When an In atom (bonded to 6 O; 3.32 Å from the defect) at an O vacancy holding one H (charge +1; as H on metal; the missing O was bonded to 3 In and 1 Zn; nearest metals Zn at 2.0 Å, In at 2.0 Å, In at 2.7 Å, In at 3.1 Å and Ga at 3.3 Å) in a-InGaZnO4 cooled at a rate of 3 × 10¹² K/s is calculated with r2SCAN (remark: not checked against measurements; a learned potential made the glass; without the cell's charged background, about 0.2 eV higher per unit of positive charge; with the core hole its sign may differ), the initial-state indium 1s core-electron binding energy minus its mean value in the film without defects is -0.54 eV and the ΔEB(In 1s, initial state) with respect to the same site in the defect-free cell is -0.01 eV.